gas-phase ion-pair formation e⁻ + InCp → In⁺ + Cp⁻ + e⁻ / r²SCAN-D4//ωB97X-D3(BJ) (remark: not checked against measurements) / 0 K thermochemical threshold energy: 7.34 eV
gas-phase DI channel e⁻ + SiH$_{2}$I → 2e⁻ + SiHI⁺ + H / B2GP-PLYP-D3(BJ)//ωB97X-D3(BJ) (remark: not checked against measurements) / 0 K thermochemical threshold energy: 11.14 eV
gas-phase DEA reaction e⁻ + AuO → Au⁻ + O / r²SCAN-D4//ωB97X-D3(BJ) (remark: not checked against measurements; includes a large, rough spin-orbit shift) / 0 K thermochemical threshold energy: 0.39 eV
the gas-phase dissociative electron attachment e⁻ + Si(OMe)2(OtBu) → Si(OMe)(OtBu) + OCH3⁻ / PBE0-D3(BJ)//ωB97X-D3(BJ) (remark: not checked against measurements) / 0 K thermochemical threshold energy: 1.43 eV